First-principles data

With r2SCAN meta-GGA, we obtain for CoRh4Ge2 [P4/mmm, tetragonal] (remark: the magnetic order is undecided) a net moment of 0.00 μB per atom.
With HSEsol, we obtain for ordered Sn0.25Ge0.625Si0.125 [I-4, tetragonal] a volume of 24.5 Å³ per atom.
With r2SCAN+D4, we obtain for Al2Ge2Te5 [P-3m1] a barrier to sliding of 1.35 meV/Å² and a barrier to sliding, at the harder gap if there are two of 1.35 meV/Å².
With r2SCAN meta-GGA, we obtain for Sr4CuTa3O12 [P21/c, monoclinic] a shear modulus of 70 GPa and a Young's modulus of 183 GPa.